Task: estimate the HSE06+D3(BJ) result for trigonal Mg2In2Se3Te2 (P-3m1).
Answer: conduction-band effective mass 0.28 m_0

Task: estimate the r2SCAN meta-GGA result for rhombohedral BaRhInSn (R3m).
Answer: volumetric mass density 6.900 g/cc, mean nearest-neighbour (NN) spacing 2.876 angstrom, a 4.662 angstrom, unit-cell parameter c 18.17 angstrom and mean distance d_avg of the 6 nearest atoms from the Rh site 2.779 angstrom

Q: What does GGA-PBEsol give for orthorhombic Hg7S3Te4 (Imm2) (remark: without LO-TO splitting)?
A: The highest Γ-point phonon frequency is 257 1/cm.

Task: estimate the PBEsol+DMFT result for Ni4Au (R-3m) (at 8 GPa).
Answer: maximum long-time d-shell magnetic moment in the paramagnetic phase 0.369 μB, largest instantaneous d-electron local moment 1.038 μB and ratio of the quasiparticle effective mass to the band mass 2.529

Q: What does TASK give for trigonal Ba3S2Se (P-3m1)?
A: The conduction-band effective mass is 0.46 m_0.

Q: What does r2SCAN meta-GGA give for trigonal SnGe4C (P3m1) (remark: without LO-TO splitting)?
A: The highest Γ-point phonon frequency is 619 1/cm.

Task: estimate the HLE17 result for tetragonal Cs2ZrBr5I (I4mm).
Answer: harmonic average of the effective mass of holes over crystal directions 1.304 m_0

Q: What does GGA-PBEsol give for trigonal Cd2Zn2SSe3 (P3m1) (remark: doubtful)?
A: The static ε_r is 10.